First-principles data

- Mg-doped InP (F-43m, 6.25% of In sites substituted, 1.2×10²¹ cm⁻³), periodically repeated neutral impurity, at the pure host's r2SCAN+rVV10 lattice constants, SOC not included: HSE06 on r²SCAN geometries (remark: this method missed its lab check) theoretical doping-induced band gap change between the host-like band edges 0.085 eV
- Ge-doped GaAs (F-43m, 6.25% of Ga sites substituted, 1.4×10²¹ cm⁻³), neutral dopants arranged periodically, fixed undoped r2SCAN cell, without spin-orbit interaction: TASK on r²SCAN geometries (remark: the same calculation in HSE06 missed its lab check) theoretical doping-induced band gap change between the host-like band edges -0.270 eV
- GaAs (F-43m) with Se replacing 3.12% of the As atoms (6.9×10²⁰ cm⁻³), neutral dopants arranged periodically, fixed undoped r2SCAN cell, without spin-orbit interaction: LAK on r²SCAN geometries (remark: the same calculation in HSE06 missed its lab check) theoretical doping-induced band gap change between the host-like band edges -0.056 eV
- SiGe (F-43m) with Sb replacing 3.12% of the Si atoms (7.3×10²⁰ cm⁻³), non-SOC calculation, ordered alloy host at its undoped r2SCAN lattice constants, periodic neutral impurity array: LAK on r²SCAN geometries (remark: the same calculation in HSE06 missed its lab check) theoretical doping-induced band gap change between the host-like band edges -0.019 eV